monoclinic HfO<sub>2</sub> (space group P2<sub>1</sub>/c), calcium-for-hafnium substitution next to a calcium-for-hafnium substitution by hybrid DFT (HSE06) -> total magnetisation (charge state -4) 0 μB